First-principles data

1. hafnon (HfSiO4), migration of the N interstitial, path: the lowest for long-range travel, charge +3: r2SCAN (remark: not checked against measurements) migration energy Em at ΔV/V0 = -1.5% (hydrostatic) 2.467 eV, migration energy Em at ΔV/V0 = +1.5% (hydrostatic) 2.382 eV, migration energy at -2% biaxial strain in the (001) plane 2.400 eV, migration energy at +2% biaxial strain in the (001) plane 2.464 eV, minimum hopping barrier among orientations at ε = -1% under uniaxial stress σ ∥ [100] 2.384 eV, minimum hopping barrier among orientations at ε = +1% under uniaxial stress σ ∥ [100] 2.397 eV